Calculated properties

crystal & space group & method & result \\
\hline
Bi2Fe2O5 & #62 & r2SCAN+U+rVV10 & density 8.19 g/cm³; energy above competing phases 115 meV/atom \\
Se2Br2 & Aea2 & diffusion Monte Carlo on cohesion (with LDA's fixed nodes, against r2SCAN+rVV10) & correction by diffusion Monte Carlo to the cohesive energy -0.20 eV per atom \\
GeTeS & C2/c & r2SCAN+rVV10 & energy of formation -0.06 eV per atom \\
TcMn6Os & #187 & linear response in PBEsol & electron-phonon coupling λ 0.88 \\